First-principles data

When orthorhombic Al5AuPtBa in Imm2, orthorhombic is calculated with DFT (r2SCAN), the field gradient Vzz (Pt) is 2.83 ×10²¹ V/m² and the field gradient's asymmetry (Pt) is 0.11. We ran r2SCAN shifted to the HSE06 gap with spin–orbit coupling on monoclinic TlCsSe4 in Cm, monoclinic and found that its direct absorption at 589 nm is 19 per μm.